First-principles data

[PBEsol] wurtzite-type ZnO with sodium substituted on 25% and aluminum on 25% of the cation sites, σ = 0, single SQS configuration, Zn24Na12Al12O48 (remark: not checked against measurements): stiffened longitudinal acoustic velocity along c = 6.29 km s⁻¹